DFT results

Within HISS, F on O's site in amorphous InGaZnO4 (cooled at 3 K/ps) (at an O site originally bonded to Zn at 1.96 Å, Ga at 2.02 Å, In at 2.19 Å, In at 2.26 Å) (remark: a learned potential made the glass; not checked against measurements; one site in one model) is found to have a Fermi level, counted upwards from the conduction band minimum, at which the ion takes two electrons and parts into a neutral O vacancy and a distant ion (charge +1) of 0.44 eV.
substitutional F on the O site in amorphous Ga-Zn-O (Ga:Zn = 2:1) (averaged over sites) was studied in HISS (remark: a learned potential made the glass; not checked against measurements), where its Fermi level, counted upwards from the conduction band minimum, at which the ion takes two electrons and parts into a neutral O vacancy and a distant ion (charge +1) equals -0.17 eV.